Computed values

1. clean Ge(100)-p(2×2) buckled-dimer surface after addition of 1.6 Br atoms per nm², recoil ejection of GeBr from the surface, one run with GeBr recoiling as a unit at an initial 6.775 eV along the outward normal, bound to the surface by 3 Ge–Ge bonds, its Ge starting 2.18 Å below the uppermost atom, 1.28 nm² supercell at 0 K: r2SCAN molecular dynamics outward normal displacement Δz of GeBr at 20.48 fs 0.580 angstrom, outward normal displacement Δz of GeBr at 39.89 fs 1.08 angstrom, outward normal displacement Δz of GeBr at 61.03 fs 1.53 angstrom, outward normal displacement Δz of GeBr at 89.19 fs 2.05 angstrom, outward normal displacement Δz of GeBr at 120 fs 2.53 angstrom, outward normal displacement Δz of GeBr at 158.44 fs 3.01 angstrom